Calculated properties

dissociation of adsorbed AlCl2F into adsorbed AlCl2 and F on the Al/Rh-terminated RhAl(110) surface by rev-vdW-DF2 => Al-F separation at the saddle point for the dissociating bond 3.08 Å, absolute value of the transition-state imaginary frequency, frozen slab 65 cm⁻¹, Q_ads^TS (Bader, net) -0.47 e, zero-point energy correction to the forward activation energy -0.03 eV